Calculations on CH$_3$* → CH$_2$* + H* on the N-terminated ε-TaN(10$\bar{1}$1) surface with rev-vdW-DF2 yield a C-H distance in the transition state (breaking bond) of 1.47 Å, a magnitude of the transition state's imaginary frequency (rigid slab) of 1105 cm-1, a net Bader charge on the adsorbate in the transition state of -0.83 e and a zero-point correction to the forward barrier of -0.10 eV.
With rev-vdW-DF2, we obtain for the step in which adsorbed C$_2$H$_2$ and adsorbed O react to give adsorbed CHC and adsorbed OH on Ru(0001) a C-H distance in the transition state (breaking bond) of 1.47 Å, a H-O distance in the transition state (forming bond) of 1.28 Å, a magnitude of the transition state's imaginary frequency (rigid slab) of 1714 cm-1, a net Bader charge on the adsorbate in the transition state of -1.35 e and a zero-point correction to the forward barrier of -0.16 eV.
With rev-vdW-DF2, we obtain for the decomposition of adsorbed hexafluoroacetylacetonate to adsorbed CF$_3$C(O)CC(CF$_3$)O and adsorbed H on Rh(111) (hfac: hexafluoroacetylacetonate) a C-H distance in the transition state (breaking bond) of 1.66 Å, a magnitude of the transition state's imaginary frequency (rigid slab) of 810 cm-1, a net Bader charge on the adsorbate in the transition state of -1.05 e and a zero-point correction to the forward barrier of -0.17 eV.
With rev-vdW-DF2, we obtain for the H-elimination step cyclo[C(CH$_2$)CHCHCHCHCH]* → cyclo[C(CH)CHCHCHCHCH]* + H* on an Mo(110) slab a C-H distance in the transition state (breaking bond) of 1.72 Å, a magnitude of the transition state's imaginary frequency (rigid slab) of 997 cm-1, a net Bader charge on the adsorbate in the transition state of -1.61 e and a zero-point correction to the forward barrier of -0.18 eV.